Computed values

crystal & case & method & remark & result \\
\hline
M-phase (P21/c) ZrO$_2$ (010) film with 6 layers of metal ions and vacuum on both sides & NH-for-O exchange at a coverage of 2 per 27 Å² on each surface & one-shot HSE06 on r²SCAN+rVV10 orbitals and geometries & this method missed its lab check; sensitive to the arrangement of H; the k-mesh can miss a band edge & ionisation potential from the bulk valence band maximum averaged over the two faces 6.67 eV \\
M-phase (P21/c) HfO$_2$ ($\bar{1}$01) film with 5 layers of metal ions and vacuum on both sides & nothing adsorbed on either face & HSE06 on r²SCAN+rVV10 geometries & this method missed its lab check; the k-mesh can miss a band edge & ionisation potential from the bulk valence band maximum averaged over the two faces 7.83 eV \\
M-phase (P21/c) Hf$_{0.5}$Zr$_{0.5}$O$_2$ (001) film with 7 layers of metal ions and vacuum on both sides & layered order with Hf and Zr each on every other plane, no surface passivation & HSE06 on r²SCAN+rVV10 geometries & not checked against measurements; the k-mesh can miss a band edge & ionization energy (IE) on the side with the higher vacuum energy 8.02 eV; ionisation potential referenced to the lower of the two faces' vacuum levels 7.91 eV; electron affinity (E$_{vac}$ − E$_C$), higher-E$_{vac}$ face 3.08 eV; electron affinity relative to the lower of the film's two vacuum levels 2.96 eV; theoretical band gap (counting any surface states) 4.9 eV \\